First-principles data

optB86b-vdW gives the SnSe₂ monolayer supported on a polar α-In₂Se₃-like Al₂Se₃ monolayer (1x1 on 1x1, misfit strain in the polar layer, its P away from SnSe₂, 6-coordinate side at the interface) (remark: not checked against measurements) a ΔV (vacuum above minus vacuum below) of -1.781 V. PBEsol gives a single quintuple layer of In₂Se₂Te in the α-In₂Se₃ type with Se-In-Se-In-Te atomic sheets from the bottom (reversed state with the fourfold cation uppermost, in-plane lattice held at the polar value, polar state having the fourfold cation beneath) (remark: not checked against measurements) a ΔV (vacuum above minus vacuum below) of 1.392 V. r2SCAN+rVV10 predicts that the SnSe₂ monolayer supported on a polar α-In₂Se₃-like Ga₂Se₃ monolayer (1x1 on 1x1, misfit strain in the polar layer, its P away from SnSe₂, 6-coordinate side at the interface) (remark: not checked against measurements) has a ΔV (vacuum above minus vacuum below) of -1.254 V.